First-principles data

crystal  symmetry  case  functional  remark  result
Sr2Zn2O2SeS  P3m1  electrons  r2SCAN with spin–orbit coupling  -  thermoelectric power (TEP) at 600 K with doping of 1e+18 per cubic centimetre -428 μV K⁻¹; thermoelectric power (TEP) at 600 K with doping of 1e+19 per cubic centimetre -236 μV K⁻¹; thermoelectric power (TEP) at 600 K with doping of 1e+20 per cubic centimetre -87 μV K⁻¹
C₇H₉N₂NaO₆  No. 2  hole carriers  r2SCAN with spin–orbit coupling  The undoped crystal's own electrons and holes change the coefficient by 10 μV/K or more up to 10¹⁸ per cm³ at 900 K, and the second set's often at heavier doping and lower temperature too. Those values hang on the gap, and on giving electrons and holes the same relaxation time. r2SCAN usually makes a gap too narrow. HSE06 gives these bands a gap of 2.17 eV; The holes are so heavy that they may hop rather than move in bands, which the calculation assumes  thermoelectric power (TEP) at 600 K with doping of 1e+18 per cubic centimetre 744 μV K⁻¹; thermoelectric power (TEP) at 600 K with doping of 1e+19 per cubic centimetre 545 μV K⁻¹; thermoelectric power (TEP) at 600 K with doping of 1e+20 per cubic centimetre 346 μV K⁻¹; thermoelectric power (TEP) at 600 K with doping of 1e+21 per cubic centimetre 141 μV K⁻¹
aluminum oxide  No. 12  hole carriers  r2SCAN with spin–orbit coupling  -  thermoelectric power (TEP) at 600 K with doping of 1e+18 per cubic centimetre 732 μV K⁻¹; thermoelectric power (TEP) at 600 K with doping of 1e+19 per cubic centimetre 533 μV K⁻¹; thermoelectric power (TEP) at 600 K with doping of 1e+20 per cubic centimetre 336 μV K⁻¹; thermoelectric power (TEP) at 600 K with doping of 1e+21 per cubic centimetre 146 μV K⁻¹
PbAgHo  No. 186  hole carriers  r2SCAN with spin–orbit coupling  The undoped crystal's own electrons and holes change the coefficient by 10 μV/K or more up to 10²⁰ per cm³ at 300 K, up to 10²¹ at 600 K and up to 10²¹ at 900 K, and the second set's often at heavier doping and lower temperature too. Those values, of which some even have their sign reversed, hang on the overlap, and on giving electrons and holes the same relaxation time. r2SCAN can close a real gap  thermoelectric power (TEP) at 600 K with doping of 1e+18 per cubic centimetre -28 μV K⁻¹; thermoelectric power (TEP) at 600 K with doping of 1e+19 per cubic centimetre -27 μV K⁻¹; thermoelectric power (TEP) at 600 K with doping of 1e+20 per cubic centimetre -27 μV K⁻¹; thermoelectric power (TEP) at 600 K with doping of 1e+21 per cubic centimetre 16 μV K⁻¹